Computed values

a-InGaZnO$_{4}$ obtained at a quenching rate of 3 K ps⁻¹, O atom (bonded to 2 In, 1 Ga and 1 Zn; to 2 In and 1 Ga without the defect; 3.23 Å from the defect) at an O vacancy (charge +2; the missing O was bonded to 2 In and 1 Ga; nearest metals In at 2.0 Å, Ga at 2.1 Å, Ga at 2.5 Å, In at 2.7 Å and Ga at 3.3 Å)
functional: HSE06 on r2SCAN geometries
remark: such values missed their lab check; a learned potential made the glass
quadrupole coupling C_Q of ¹⁷O: -2.58 MHz

non-crystalline In–Ga–Zn oxide with [In]:[Ga]:[Zn] = 1:3:6, O atom (bonded to 1 In and 3 Zn at 1.98 to 2.09 Å), quenched, defect-free, sample ID 8
functional: r²SCAN
remark: such values missed their lab check; a learned potential made the glass
quadrupole coupling C_Q of ¹⁷O: 1.32 MHz
field-gradient asymmetry η: 0.21

In$_{2}$O$_{3}$ in the amorphous phase, O atom (bonded to 3 In; to 4 In without the defect; 2.95 Å from the defect) at interstitial H (charge -1; as a hydroxyl; nearest metals In at 2.6 Å, In at 2.7 Å, In at 2.7 Å, In at 2.8 Å and In at 2.9 Å)
functional: LAK on r2SCAN geometries
remark: such values missed their lab check; a learned potential made the glass; it may ionize in a larger cell; metals trap two of the electrons, and in HSE06 such forms are almost never as stable as charge +1; includes a lasting rearrangement of the glass
quadrupole coupling C_Q of ¹⁷O: 4.74 MHz

amorphous indium zinc oxide with an atomic In:Zn ratio of 2:1, O atom (bonded to 3 In and 1 Zn; to 1 In and 2 Zn without the defect; 2.65 Å from the defect) at interstitial H (charge -1; as H on metal; nearest metals Zn at 1.7 Å, In at 1.9 Å, Zn at 2.8 Å, Zn at 3.0 Å and Zn at 3.4 Å)
functional: HSE06 on r2SCAN geometries
remark: such values missed their lab check; a learned potential made the glass; usually not the lowest form at this charge; includes a lasting rearrangement of the glass
quadrupole coupling C_Q of ¹⁷O: -2.11 MHz

amorphous In-Ga-Zn oxide (In:Ga:Zn = 1:1:4), O atom (bonded to 2 In, 1 Ga and 1 Zn; 3.96 Å from the defect) at an O vacancy holding one H (charge -1; as H on metal; the missing O was bonded to 1 In and 2 Zn; nearest metals Zn at 1.6 Å, Zn at 1.8 Å, In at 1.8 Å, In at 2.8 Å and Zn at 2.8 Å)
functional: r²SCAN
remark: such values missed their lab check; a learned potential made the glass; metals trap two of the electrons, and in HSE06 such forms are almost never as stable as charge +1
quadrupole coupling C_Q of ¹⁷O: -2.33 MHz
field-gradient asymmetry η: 0.67

amorphous In-Ga-Zn oxide (In:Ga:Zn = 3:1:2), O atom (bonded to 1 In and 3 Zn; 3.38 Å from the defect) at an O vacancy (charge +2; the missing O was bonded to 2 In and 1 Zn; nearest metals Zn at 2.2 Å, In at 2.6 Å, In at 2.6 Å, Zn at 2.9 Å and In at 3.1 Å)
functional: HSE06 on r2SCAN geometries
remark: such values missed their lab check; a learned potential made the glass
quadrupole coupling C_Q of ¹⁷O: 2.75 MHz

amorphous indium gallium oxide with an atomic In:Ga ratio of 2:1, O atom (bonded to 2 In and 1 Ga; 2.70 Å from the defect) at interstitial H (charge -1; as H on metal; nearest metals Ga at 1.6 Å, In at 2.3 Å, In at 2.9 Å, In at 3.5 Å and In at 3.6 Å)
functional: HSE06 on r2SCAN geometries
remark: such values missed their lab check; a learned potential made the glass; usually not the lowest form at this charge; includes a lasting rearrangement of the glass
quadrupole coupling C_Q of ¹⁷O: 5.97 MHz

non-crystalline In–Ga–Zn oxide with [In]:[Ga]:[Zn] = 2:3:1, O atom (of a hydroxyl; neighbours Zn at 2.08 Å (which has 5 O), In at 2.23 Å (6 O), In at 2.28 Å (7 O); H at 0.973 Å; 0.97 Å from the defect) at interstitial H (charge +1; as a hydroxyl; nearest metals Zn at 2.5 Å, In at 2.7 Å, Zn at 2.7 Å, In at 2.8 Å and Ga at 3.1 Å)
functional: r²SCAN
remark: such values missed their lab check; a learned potential made the glass; includes a lasting rearrangement of the glass
quadrupole coupling C_Q of ¹⁷O: -4.93 MHz
field-gradient asymmetry η: 0.20

amorphous In-Ga-Zn oxide (In:Ga:Zn = 2:1:2), O atom (bonded to 2 Ga and 1 Zn; 2.50 Å from the defect) at interstitial H (charge +1; as a hydroxyl; nearest metals Ga at 2.5 Å, Ga at 2.5 Å, Zn at 2.6 Å, In at 2.7 Å and In at 2.7 Å)
functional: LAK on r2SCAN geometries
remark: such values missed their lab check; a learned potential made the glass; includes a lasting rearrangement of the glass
quadrupole coupling C_Q of ¹⁷O: 4.80 MHz

amorphous gallium zinc oxide with an atomic Ga:Zn ratio of 1:1, O atom (bonded to 1 Ga and 2 Zn at 1.81 to 1.91 Å), quenched, defect-free, sample ID 8
functional: HSE06 on r2SCAN geometries
remark: such values missed their lab check; a learned potential made the glass
quadrupole coupling C_Q of ¹⁷O: 5.04 MHz

non-crystalline In–Ga–Zn oxide with [In]:[Ga]:[Zn] = 1:4:1, O atom (bonded to 2 In, 1 Ga and 1 Zn; 3.09 Å from the defect) at an O vacancy (charge 0; the missing O was bonded to 1 In, 2 Ga and 1 Zn; nearest metals Ga at 1.5 Å, Zn at 1.8 Å, In at 2.3 Å, Ga at 2.8 Å and Zn at 3.1 Å)
functional: HSE06 on r2SCAN geometries
remark: such values missed their lab check; a learned potential made the glass
quadrupole coupling C_Q of ¹⁷O: 1.27 MHz

amorphous gallium zinc oxide with an atomic Ga:Zn ratio of 2:1, O atom (bonded to 2 Ga and 2 Zn at 1.90 to 2.14 Å), quenched, defect-free, sample ID 6
functional: r²SCAN
remark: such values missed their lab check; a learned potential made the glass
quadrupole coupling C_Q of ¹⁷O: -2.40 MHz
field-gradient asymmetry η: 0.09

amorphous indium zinc oxide with an atomic In:Zn ratio of 1:2, O atom (bonded to 2 In and 1 Zn; 3.03 Å from the defect) at interstitial H (charge -1; as a hydroxyl; nearest metals Zn at 2.4 Å, In at 2.5 Å, Zn at 2.6 Å, In at 2.7 Å and Zn at 2.7 Å)
functional: HSE06 on r2SCAN geometries
remark: such values missed their lab check; a learned potential made the glass; it may ionize in a larger cell; metals trap two of the electrons, and in HSE06 such forms are almost never as stable as charge +1
quadrupole coupling C_Q of ¹⁷O: 2.78 MHz

non-crystalline In–Ga–Zn oxide with [In]:[Ga]:[Zn] = 5:1:3, O atom (bonded to 1 Ga and 2 Zn; 1.67 Å from the defect) at interstitial H (charge -1; as a hydroxyl; nearest metals Zn at 2.3 Å, Zn at 2.4 Å, In at 2.5 Å, Zn at 2.7 Å and Ga at 2.8 Å)
functional: r²SCAN
remark: such values missed their lab check; a learned potential made the glass; the structure isn't a minimum in HSE06; it may ionize in a larger cell; metals trap two of the electrons, and in HSE06 such forms are almost never as stable as charge +1; includes a lasting rearrangement of the glass
quadrupole coupling C_Q of ¹⁷O: 3.68 MHz
field-gradient asymmetry η: 0.45

non-crystalline In–Ga–Zn oxide with [In]:[Ga]:[Zn] = 3:2:1, O atom (bonded to 2 In and 1 Ga; 3.05 Å from the defect) at an O vacancy (charge +2; the missing O was bonded to 1 In and 2 Ga; nearest metals In at 2.3 Å, Ga at 2.3 Å, Ga at 2.4 Å, In at 2.9 Å and In at 3.4 Å)
functional: HSE06 on r2SCAN geometries
remark: such values missed their lab check; a learned potential made the glass; includes a lasting rearrangement of the glass
quadrupole coupling C_Q of ¹⁷O: 6.61 MHz

non-crystalline In–Ga–Zn oxide with [In]:[Ga]:[Zn] = 2:1:3, O atom (bonded to 4 In and 1 Zn; 3.00 Å from the defect) at an O vacancy with one H 2.2 Å away (charge -1; as H on metal; the missing O was bonded to 1 Ga and 2 Zn; the metals nearest to the vacant site are In at 1.6 Å, In at 1.8 Å, Ga at 2.5 Å, Zn at 2.6 Å and Zn at 3.2 Å)
functional: r²SCAN
remark: such values missed their lab check; a learned potential made the glass; the structure isn't a minimum in HSE06; metals trap two of the electrons, and in HSE06 such forms are almost never as stable as charge +1; includes a lasting rearrangement of the glass
quadrupole coupling C_Q of ¹⁷O: -1.05 MHz
field-gradient asymmetry η: 0.72